First-principles data

HSE06 on r²SCAN+rVV10 geometries gives antipolar orthorhombic (Pbca) Hf0.5Zr0.5O2 with Sc on 6.25% of the cation sites and W on 3.12% of the cation sites (stress-free, one quasi-random Zr15Hf14Sc2WO64 cell) (remark: not checked against measurements) a HOMO offset relative to the polar orthorhombic Pca2_1 phase, with levels aligned at the anions of -0.13 eV and a conduction band minimum relative to that of the polar Pca21 phase (aligned at the anions) of -0.11 eV.